Simulation summary

crystal & symmetry & method & volume [Å³ per atom] \\
\hline
Ta$_6$MoW$_3$ & Amm2, orthorhombic & HSE & 17 \\
MgYAg2 & Fm-3m & GGA-PBEsol & 20 \\
RuPt & P-3m1, trigonal & r2SCAN+rVV10 & 14 \\
Li$_3$VSe$_2$Te$_2$ & Cmm2, orthorhombic & GAM & 34 \\
LaPdMnGe$_2$ & I-4m2, tetragonal & GGA-PBEsol & 19 \\
Ta$_3$NbN$_2$ & P3m1, trigonal & GGA-PBEsol & 13 \\
Cd$_3$Zn$_3$Se$_2$Te$_4$ & Cm, monoclinic & MACE-MPA-0 (machine-learned potential) & 31 \\
BiSb$_3$S$_4$Te$_2$ & Cm, monoclinic & optPBE-vdW & 29 \\